DFT results

Task: estimate the r2SCAN meta-GGA result for IrFe3 (P4/mmm, tetragonal).
Answer: magnetic moment 2.4 μB per atom